First-principles data

surface reaction CNH2_ads → NH2_ads + C_ads at the Ni/Si-terminated (111) surface of NiSi by harmonic transition-state theory on rev-vdW-DF2 (remark: this method missed its lab check on barriers; the surface itself rearranges) => log10 of the reverse rate constant in s⁻¹ at 300 °C, per site at unit coverages 1.0